Simulation summary

m-HfO2, S substituting for O adjacent to Lu substituting for Hf, charge 0, spin 1/2, on the O site with 3 Hf at a mean 2.08 Å, about C1 symmetry, nucleus: O with 3 Hf at 2.12 to 2.24 Å and 1 Lu at 2.29 Å, 2.89 Å from the atom with the most spin; PBEsol on HSE06 geometries (remark: this charge is never the stable one); isotropic ¹⁷O hyperfine coupling a: -12.2 MHz; axial ¹⁷O hyperfine coupling b (A∥ = a + 2b): -7.08 MHz; quadrupole coupling eQVzz/h of ¹⁷O: 0.36 MHz; net spin on the atom (in its Voronoi cell): 0.049 electrons
α-Al2O3 (space group R-3c), interstitial Rh, charge +1, spin 1, about S6 symmetry, nucleus: O with 4 Al at 1.85 to 1.98 Å, 4.66 Å from the atom with the most spin, mean of 6 alike; DD-PBE0 on HSE06 geometries; isotropic ¹⁷O hyperfine coupling a: -1.27 MHz; axial ¹⁷O hyperfine coupling b (A∥ = a + 2b): -0.27 MHz; quadrupole coupling eQVzz/h of ¹⁷O: 2.36 MHz; net spin on the atom (in its Voronoi cell): 0.003 electrons
ordered Hf0.5Zr0.5O2 (space group Pc, monoclinic), W substituting for Hf adjacent to La substituting for Hf, polar orthorhombic phase, Hf and Zr in alternate (001) planes, charge -1, spin 1, about C1 symmetry, nucleus: O with 1 W at 2.07 Å, 1 Hf at 2.14 Å and 1 Zr at 2.15 Å, 2.07 Å from the atom with the most spin; DD-PBE0 on HSE06 geometries; isotropic ¹⁷O hyperfine coupling a: 1.74 MHz; axial ¹⁷O hyperfine coupling b (A∥ = a + 2b): 2.00 MHz; net spin on the atom (in its Voronoi cell): 0.065 electrons
baddeleyite (ZrO2), Rh substituting for Zr, charge +1, spin 1, about C1 symmetry, nucleus: O with 1 Rh at 1.91 Å and 2 Zr at 2.13 to 2.14 Å, 1.91 Å from the atom with the most spin, mean of 2 alike; r²SCAN on HSE06 geometries (remark: in a test radical the isotropic part was over 25% off the all-electron value); isotropic ¹⁷O hyperfine coupling a: -7.84 MHz; axial ¹⁷O hyperfine coupling b (A∥ = a + 2b): -9.05 MHz